- rock-salt CdTe: GGA-PBEsol density of states within about 0.2 eV of the Fermi level 0.440 states/eV per atom, mean Fermi velocity 6.065 10⁵ m/s